Q: What does r2SCAN+rVV10//rev-vdW-DF2 give for the reaction acac* → CH3C(O)CC(CH3)O* + H* on Ru/Si-terminated CsCl-type RuSi(110) (acac: acetylacetonate) (remark: the same calculation in rev-vdW-DF2 missed its lab check)?
A: The forward barrier Ea,fwd, referenced to the adsorbed reactant is 0.64 eV.

Task: estimate the DFT (r2SCAN) result for an O atom (bonded to 4 In; 3.22 Å from the defect) at an O vacancy (charge 0; the missing O was bonded to 3 In and 1 Zn; nearest metals Zn at 1.9 Å, In at 2.0 Å, In at 2.1 Å, In at 2.3 Å and In at 3.7 Å) in amorphous In-Ga-Zn oxide (In:Ga:Zn = 4:1:1) (remark: not checked against measurements; a learned potential made the glass; it may ionize in a larger cell; with the core hole its sign may differ).
Answer: initial-state chemical shift of the O 1s binding energy from its mean in the defect-free film 0.22 eV and O 1s binding energy shift without final-state effects, relative to the same atom in the absence of the defect 0.14 eV

Task: estimate the DFT (r2SCAN) result for an O vacancy near the interface of Hf0.5Zr0.5O2/SiO2 on Si(001) (1.8 Å into the amorphous Hf0.5Zr0.5O2 from interface 3, the second interface of SiO2 with Hf0.5Zr0.5O2, at a site bonded to 1 Hf + 1 Si) (remark: one site in one model; one charge is only metastable; not converged with the cell's size; a lower structure may be missing; the same calculation in HSE06 missed its lab check).
Answer: defect level (+2/0) above EV of silicon -0.79 eV

Q: What does rev-vdW-DF2//r2SCAN+rVV10 give for the reaction AlEt3 → AlEt2* + Et* (AlEt3 = triethylaluminium) at a full inhibitor layer of (dimethylamino)trimethylsilane (bound by SiMe3(NMe2) → SiC5H14N* + ½ H2; 1.9 per nm²), less one molecule per cell, on clean (0001) facet of Ru (simulation cell cross-section 1.57 nm²) (remark: not checked against measurements)?
A: The saddle-point energy relative to the isolated reactants is -1.95 eV and the activation energy from the adsorbed state is 0.07 eV.